Calculated properties

When the O-O pair (interstitial O) in cubic RuAl (ruthenium aluminide) in Pm-3m, No. 221 (CsCl type structure, 108-site supercell, 2.83 Å apart, sharing no host neighbours, each O beside 2 Al) is calculated with DFT-r2SCAN (remark: not checked against measurements; the interaction reaches far, so further shells and periodic images may matter), the binding energy of the complex (positive if association is favoured) is -0.221 eV.

When an O atom (bonded to 2 Ga and 1 Zn; 3.43 Å from the defect) at an O vacancy (charge +2; the missing O was bonded to 3 In; nearest metals In at 2.2 Å, In at 2.3 Å, In at 2.6 Å, Ga at 3.3 Å and Zn at 3.7 Å) in low-density amorphous InGaZnO4 (4.75 g/cm³) is calculated with DFT-r2SCAN (remark: not checked against measurements; a learned potential made the glass; includes a lasting rearrangement of the glass; without the cell's charged background, about 0.2 eV higher per unit of positive charge; with the core hole its sign may differ), the initial-state contribution to the O 1s binding energy shift from the average over O atoms in the defect-free film is 0.40 eV and the initial-state O 1s core-level binding energy shift relative to the same atom in the defect-free structure is 0.17 eV.

We ran PBEsol on r²SCAN geometries on a Co-on-C substitution (CoC) in hexagonal WC (tungsten carbide) in P-6m2, No. 187 (rich conditions defined by equilibrium with the elemental solids or by vacancy formation energies falling to zero, other intermetallic or compound phases disregarded) (remark: not checked against measurements) and found that its defect formation energy of dissolved Co, W-rich chemical potentials, bulk Co reference is 5.22 eV and its defect formation energy of dissolved Co, C-rich chemical potentials, bulk Co reference is 5.71 eV.

When Rh(cod)Cp adsorbed on Rh(111) precovered with 10.2 H per nm² (1.57 nm² cell, cod: 1,5-cyclooctadiene) is calculated with optB88-vdW//rev-vdW-DF2 (remark: the same calculation in rev-vdW-DF2 missed its lab check on clean surfaces), the formation energy (against Rh(cod)Cp(g)) is -1.33 eV and the coverage-induced change in adsorption energy from the clean surface (positive if weaker) is 0.18 eV.

We ran optB88-vdW//rev-vdW-DF2 on CH3CH(CH3)CH2C(CH3)CH3* dissociation to CH3CH(CH3)CHC(CH3)CH3* + H* at the (10-11) surface of ruthenium (remark: not checked against measurements) and found that its reaction energy with each species adsorbed separately is -0.51 eV.

We ran r²SCAN+rVV10//rev-vdW-DF2 on the reaction Mo(PF3)6* → Mo(PF3)5* + PF3* on Si-terminated tetragonal MoSi2(112) precovered with 15.7 Si per nm² (simulation cell of 1.65 nm² in the surface plane) (remark: the same calculation in rev-vdW-DF2 missed its lab check on clean surfaces' barriers; the surface itself rearranges; the layer rearranges into a lower form than its reference; the search may have missed a lower arrangement of the layer; the layer is metastable; the clean surface's cell may differ in width) and found that its ΔE_TS relative to the clean surface (gas-phase reference for both) is -0.88 eV.

When the reaction CH3NH2* → CH3NH* + H* on Al-terminated θ-CuAl2(001) is calculated with rev-vdW-DF2 (remark: this method missed its lab check), the forward barrier E_a,fwd, referenced to the adsorbed reactant is 0.90 eV and the apparent activation energy relative to the gas-phase reactant is -0.22 eV.

We ran ωB97M-V/SMD//B3LYP-D4 with 12 explicit outer waters on the reaction [Pb(H2O)6]²⁺ + NO3⁻ ⇌ [Pb(NO3)(H2O)4]⁺ + 2 H2O in aqueous solution (ligand, in any protonation state: nitrate) (remark: this method missed its lab check; the method's mean absolute error on like measurements is 1.8 log units) and found that its base-10 logarithm of the binding constant K at 25 °C is 0.7 and its standard reaction Gibbs energy at 25 °C is -3.8 kJ/mol.

We ran DFT-PBEsol on tetragonal P42/nmc HfO2 with Sr substituting 3.12% of the cation sites and charge-compensating vacancies on 1.56% of the O sites (relaxed lattice parameters and positions (zero stress), one Hf31SrO63 SQS, no configurational averaging) (remark: not checked against measurements; the tetragonal cell is distorted, and is tetragonal only on average) and found that its minimum pseudocubic lattice parameter is 5.081 Å, its length of the middle pseudocubic axis is 5.085 Å and its largest of the three pseudocubic cell lengths is 5.167 Å.

We ran r²SCAN + spin-orbit coupling + Boltzmann transport with a constant mean free path on tetragonal Ag2 Si2 Sr1 in I4/mmm, No. 139 (crystal structure from r2SCAN) (remark: the same calculation in r2SCAN missed its lab check; a component's sign depends on the scattering that is assumed) and found that its weak-field ordinary Hall coefficient at 295 K with the magnetic field along the a axis is -0.696 ×10⁻¹⁰ m³/C, its low-field ordinary Hall coeff. (295 K, B ∥ c, n-type negative) is 0.070 ×10⁻¹⁰ m³/C and its low-field ordinary Hall constant at 295 K, averaged over field directions (positive if hole-like) is -0.441 ×10⁻¹⁰ m³/C.

When Co_6 on the (101) surface of α-cristobalite SiO2 bearing 4.9 F atoms per nm² (most stable configuration found, no reaction with the surface) is calculated with HSE06+D3(BJ)//r²SCAN+rVV10 (remark: the same calculation in r2SCAN+rVV10 missed its lab check; the program warned about an electronic state), the energy released per atom when isolated adatoms aggregate into the cluster (positive if exothermic) is 1.64 eV and the E_b = (E_slab + n E_atom − E_cluster/slab)/n is 1.72 eV.

When an O atom (neighbours Zn at 1.88 Å (which has 4 O), Zn at 1.89 Å (4 O), In at 2.09 Å (6 O)) in amorphous indium gallium zinc oxide with an atomic ratio of In:Ga:Zn = 2:1:1 (no defects, quench #3, broadening = 1 eV, energy calibrated to expt. ZnO peak) is calculated with r²SCAN with a full core hole (remark: such values missed their lab check; a learned potential made the glass), the O K-edge XANES onset energy at σ = 0.25 Mb is 531.85 eV, the center of mass of the O K-edge XAS spectrum between 528 and 548 eV is 538.31 eV, the photon energy of the 1st of 2 absorption maxima at the oxygen K edge is 534.4 eV and the energy of the 2nd of 2 peaks in the O K-edge XANES is 537.5 eV.

We ran optB88-vdW//rev-vdW-DF2 on CH3Cl/Co(0001) (remark: the same calculation in rev-vdW-DF2 missed its lab check) and found that its E_ads (negative if bound) is -0.51 eV and its E_form (ref. CH4(g), HCl(g), H2(g)) is 0.32 eV.

We ran ωB97M-V//ωB97X-D3(BJ) on the gas-phase dissociation CF3NF2⁻ (much stretched) → CF3 + NF2⁻ (parent molecule: pentafluoromethylamine) (remark: not checked against measurements) and found that its ΔE of dissociation at 0 K is 3.30 eV.

We ran RPBE on cubic Au (gold) in Fm-3m, No. 225 (under (110)[001] shear, all other stress components relaxed) (remark: not checked against measurements; in r2SCAN an instability sets in before the peak) and found that its engineering shear strain γ_m corresponding to the stress maximum is 15.7 %.

We ran DFT-r2SCAN on Mg_{i} diffusion in beta-gallium oxide in C2/m, No. 12 (path: the lowest for long-range travel along one line, charge +2) (remark: a rival form or path lies close; not checked against measurements) and found that its migration barrier at a hydrostatic volumetric strain of -1.5% is 0.547 eV, its migration barrier at a hydrostatic volumetric strain of +1.5% is 0.627 eV, its migration barrier E_m (ε_biaxial = -2%, (001) plane) is 0.626 eV, its migration barrier E_m (ε_biaxial = +2%, (001) plane) is 0.588 eV, its migration barrier E_m, uniaxially stressed along [100] to -1% strain is 0.597 eV and its migration barrier E_m, uniaxially stressed along [100] to +1% strain is 0.586 eV.

When a Ga atom (with a share of the trapped electrons; neighbours O at 1.88, 1.95 and 1.98 Å; nearest metal In at 2.60 Å; 2.37 Å from the defect) at interstitial H (charge -1; as a hydroxyl; nearest metals Ga at 2.4 Å, In at 2.7 Å, In at 2.8 Å, In at 2.8 Å and In at 3.2 Å) in In-Ga-O in the amorphous phase (In:Ga at. ratio 2:1) is calculated with DFT-r2SCAN (remark: not checked against measurements; a learned potential made the glass; it may ionize in a larger cell; metals trap two of the electrons, and in HSE06 such forms are almost never as stable as charge +1; without the cell's charged background, about 0.2 eV higher per unit of positive charge; with the core hole its sign may differ), the initial-state contribution to the Ga 1s binding energy shift from the average over Ga atoms in the defect-free film is 0.32 eV and the initial-state Ga 1s core-level binding energy shift relative to the same atom in the defect-free structure is 0.44 eV.

When the Al3Ta film grown by thermal ALD from successive Ta(CH3)3Cl2, Al(CH3)3 and H2 exposures, in that order, on Al-terminated Al3Ta(110) (doses: 10 Pa for 2 s then 100 Pa for 10 s then 100 Pa for 10 s, with 5 s purges) is calculated with a mean-field microkinetic model on rev-vdW-DF2 (worse than guessing on published processes) (remark: this model missed its lab check; growth from the precursor alone may be false; the model has no sink for the precursor's carbon, so any that stays limits growth; saturation is unsure, as dense layers rebuild the surface; no growth of Al3Ta, with solid TaC favoured; that may be false, as this functional puts deposition too far uphill; not yet steady), the net Al growth per cycle at 200 °C is -0.028 atoms/nm² and the net Ta growth per cycle at 200 °C is 0.013 atoms/nm².

When vacancy-compensated Sr-doped Pca2₁ Hf0.5Zr0.5O2, Sr on 3.12% of cation sites and vacancies on 1.56% of O sites ((001)-oriented film at +1% biaxial strain, single Zr16Hf15SrO63 special quasirandom structure) is calculated with DFT (LDA) (remark: not checked against measurements), the mean static dielectric constant at fixed strain is 23.9, the static relative permittivity ε_r along the film normal at constant strain is 24.7, the mean electronic dielectric constant is 5.27, the long-axis (a) static dielectric constant, strain-clamped is 21.1, the strain-clamped static dielectric constant ε_bb is 26.0 and the low-frequency dielectric constant along [001], the polar axis, at constant strain is 24.7.

When N on Ge's site next to Si on Ge's site in diamond-cubic Ge in Fd-3m (at the measured lattice, charge -1) is calculated with DFT-r2SCAN (remark: such values missed their lab check; one k-point can split like atoms by about 0.3 eV), the defect-induced change in the 2p binding energy of one germanium atom 4.1 Å from the center of the defect (initial-state model, relative to the perfect crystal) is -0.05 eV, the Ge 2p ΔBE (initial state, defective minus perfect crystal, 2-atom average at 4.6 Å from the defect center) is -0.46 eV, the Ge 2p ΔBE (initial state, defective minus perfect crystal, 2-atom average at 4.8 Å from the defect center) is 0.01 eV and the defect-induced change in the 2p binding energy of one germanium atom 5.3 Å from the center of the defect (initial-state model, relative to the perfect crystal) is -0.48 eV.

We ran rev-vdW-DF2//r²SCAN+rVV10 on AlMe2Cl adsorbed on GaAs(110), with one OH on each top Ga and one H on each top As (molecular adsorption, coverage 0.74 nm⁻²) (remark: not checked against measurements; counts from the monomer, though the vapour can be largely dimers; the surface is metastable, as it has a lower form; at best metastable, as a reacted form is lower in r2SCAN+rVV10) and found that its adsorption energy E_ads (negative = exothermic) is -1.75 eV.

We ran r²SCAN-D4/SMD//B3LYP-D4 on the aqueous reaction HCl + Y(OH)2(OY(OH)2(H2O))(H2O) → YCl(OH)2(H2O) + Y(OH)3(H2O) (undissociated molecules at 1 mol/L in pure water, no explicit solvent) (remark: checked against only a few measurements) and found that its ΔG_rxn at 25 °C is -39.5 kJ/mol.

We ran r²SCAN with semicore states on an O atom (bonded to 2 Ga and 2 Zn at 1.89 to 2.12 Å) in amorphous indium gallium zinc oxide with an atomic ratio of In:Ga:Zn = 1:3:2 (undefected host, quenched structure no. 3) (remark: such values missed their lab check; a learned potential made the glass) and found that its C_Q(¹⁷O) is -3.69 MHz.

We ran rev-vdW-DF2 on r²SCAN+rVV10 geometries on the reaction Si-H + NH3 → Si-NH2 + H2 of one molecule with one Si-H bond in a-SiCN:H (21 at.% H, Si46N32C26H28) (at one 1.49 Å Si–H bond selected for a low transition-state energy, attacked Si coordinated by 1 H and 3 N, leaving H by 1 Si) (remark: the same calculation in r2SCAN+rVV10 missed its lab check on reaction energies; the glass is a bond-switching model; this glass's gap and easiest reactions may be those of defects) and found that its reaction energy ΔE (from the isolated molecule and bare glass, byproduct released as gas, negative if favorable) is -0.82 eV.